Calculated properties

Formula; Space group; System; Functional; Calculated largest energy gap near the Fermi level [eV]; Calculated gap between the highest occupied and lowest unoccupied levels [eV]
BaSr5TiO8; Immm; far pair; SOGGA; 2.814; 2.814